DFT results

[DFT-r2SCAN] Rh2PdSn in P4/mmm: formation energy = -0.28 eV per atom
[DFT-r2SCAN] Sr3TeO6 (strontium orthotellurate) in R-3: formation energy = -2.52 eV per atom
[DFT-r2SCAN] MgCoNiIn in F-43m: formation energy = -0.06 eV per atom
[DFT-r2SCAN] Yb2Ti2O5Se2 in C2/m: formation energy = -2.91 eV per atom
[DFT-r2SCAN] Cr2Mn2Fe2GeSi in P-4m2: formation energy = -0.08 eV per atom
[DFT-r2SCAN] Ti6IrHg in Pm-3: formation energy = -0.36 eV per atom
[r2SCAN+rVV10] Pu3I3Cl5 in Amm2: formation energy = -2.02 eV per atom
[DFT-r2SCAN] CeLuCu2O2S2 in P4mm: formation energy = -2.18 eV per atom
[DFT-r2SCAN] La4IrSn2 in C2/m: formation energy = -0.84 eV per atom
[DFT-r2SCAN] Co2GeS4 in Fd-3m: formation energy = -0.39 eV per atom
[DFT-r2SCAN] Rb4Au7Sn2 in R-3m: formation energy = -0.39 eV per atom
[r2SCAN+U] Ba2CuMgCr2F14 in C2/c: formation energy = -3.37 eV per atom
[r2SCAN+rVV10] AuAsTe in Pca21: formation energy = -0.02 eV per atom
[DFT-r2SCAN] ScHfZr2O in P4/mmm: formation energy = -1.21 eV per atom
[r2SCAN+rVV10] K3InBr6 in P21/c: formation energy = -1.61 eV per atom
[r2SCAN+rVV10] K2PbPuS4 in P2/m: formation energy = -1.47 eV per atom
[r2SCAN+rVV10] La8Sb5Te in I-4: formation energy = -1.38 eV per atom
[DFT-r2SCAN] KRh2SbP in I4mm: formation energy = -0.73 eV per atom
[DFT-r2SCAN] TiFeAl in Cmcm: formation energy = -0.32 eV per atom
[DFT-r2SCAN] BaTi2TeO8 in C2/m: formation energy = -2.56 eV per atom
[DFT-r2SCAN] Ir3InB in R-3m: formation energy = -0.20 eV per atom
[DFT-r2SCAN] Ag3Au4 in I4/mmm: formation energy = -0.03 eV per atom
[r2SCAN+rVV10] Al2PuBr8 in C2/c: formation energy = -1.41 eV per atom
[DFT-r2SCAN] VW7 in R-3m: formation energy = -0.05 eV per atom
[DFT-r2SCAN] CaRhAs2 in Pnma: formation energy = -0.89 eV per atom
[DFT-r2SCAN] TaNi15Sb4 in P4/mmm: formation energy = -0.13 eV per atom
[r2SCAN+rVV10] RbAgCdSe2 in Cmme: formation energy = -0.79 eV per atom
[DFT-r2SCAN] NiIrCuSn in F-43m: formation energy = -0.05 eV per atom
[DFT-r2SCAN] Rb4KPd3F12 in Im-3m: formation energy = -2.28 eV per atom
[DFT-r2SCAN] Na4ThMo4O16 in I41/a: formation energy = -2.47 eV per atom
[DFT-r2SCAN] SrSiF in R-3m: formation energy = -2.29 eV per atom
[DFT-r2SCAN] Hf4C2PS in P-6m2: formation energy = -1.36 eV per atom